First-principles data

We ran r2SCAN + transition-state theory on H interstitial in low-density amorphous InGaZnO4 (5.53 g/cm³) (mean over samples) (remark: a learned potential made the glass; the activation energy is too high, to judge by measurements) and found that its Ea(D) of the defect (q = +1, 100–400 °C) is 1.26 eV.